DFT results

| formula | space group | system | functional | remark | result |
|---|---|---|---|---|---|
| As on Ga's site near the interface of pseudomorphic In0.5Ga0.5As on InP(001) | - | 5.2 Å into the In0.5Ga0.5As from interface 1, at a site bonded to 4 As | HSE06 | one site in one model; this method missed its lab check | transition level above valence band of In0.5Ga0.5As (+2/+1) 0.19 eV; transition level below conduction band of In0.5Ga0.5As (+2/+1) 0.32 eV; transition level above valence band of InP (+2/+1) 0.66 eV; transition level below conduction band of InP (+2/+1) 0.67 eV; transition level above valence band of In0.5Ga0.5As (+1/0) 0.48 eV; transition level below conduction band of In0.5Ga0.5As (+1/0) 0.04 eV |
| Ge(111), with one F on each top Ge atom | - | etch step (*Ge)GeF3 + H2O(g) → *GeH + GeF3(OH)(g) (H2O breaking the last Ge-Ge back bond; once the site has reacted with 2 F2), 1.25 nm² cell | r²SCAN+rVV10 | an adsorbed atom starts beneath the surface | zero-point correction to the adsorption energy before reaction 0.13 eV |
| near-interface oxygen vacancy in a-La₂O₃/a-SiO₂ | - | distance from interface 1 into the amorphous La₂O₃: 1.8 Å | r²SCAN | one site in one model; the glass itself may hold the carrier; a lower electronic state wasn't relaxed; the defect moves or rebonds away from this site; a lower structure may be missing; the same calculation in HSE06 missed its lab check | transition level above valence band of amorphous La2O3 (+2/0) 3.63 eV |
| bare Ru(0001) | - | loss peak (mostly the C-O stretch of CO bonded to Ru) in the infrared difference spectrum (after less before, reacting groups only, field normal to the surface, 20 cm-1 line width) of the step W(CO)5* → W(CO)4* + CO* (earlier: W(CO)6 dissociates at its bond to CO), 1.0 nm² cell | r²SCAN+rVV10 | not checked against measurements; the product may have lower forms | infrared intensity lost (per cell, as that of one line of the same height) 1.6 km/mol |
| initially bare monoclinic WO3(001), after adsorbing 0.9 HBr per nm² | - | 1.08 nm² cell | r²SCAN+rVV10 | from a provisional projection | mean H-O ICOHP (added H bonded to 1 O) -8.06 eV; mean H-O bond order ICOBI (added H bonded to 1 O) 0.62 |
| Zr on Ta's site in amorphous Ta50Si20N30 | - | mean over sites | PBEsol on r²SCAN geometries | not checked against measurements; a learned potential made the glass | substitution energy (against bulk Zr and bulk Ta) -0.82 eV |
| AlRh | No. 221 | - | r²SCAN | - | mean Bader charge of Rh -2.14 e; mean Bader charge of Al 2.14 e |
| the (112)[1-10] symmetric tilt grain boundary in C11b MoSi2 | - | pulled along its normal at 0 K with the lateral lattice held, 42-site bicrystal 4.5 Å across at its narrowest with boundaries 14 Å apart | RPBE | not checked against measurements | change in the ideal tensile strength from the perfect crystal's (that being pulled the same way in its smallest cell) -30.1 % |